Calculated properties

A S-on-O substitution complexed with a Lu-on-Hf substitution (SO–LuHf) in monoclinic hafnium dioxide in No. 14 (charge -1, on the O site with 3 Hf at 2.04 to 2.14 Å) was studied in r2SCAN, where its Bader effective charge of an individual Hf atom at a distance of 4.0 Å from the defect center equals 2.64 e.